trigonal ordered Ga0.5Al0.5As (P3m1, #156), +1.5% biaxial strain in the (0001) plane | PET-MAD-S 1.6 (machine-learned potential) | volume 23 Å³/atom
Pt4AlGa3 (Im-3m) | PET-OMat-S (machine-learned potential) | volume 15 Å³/atom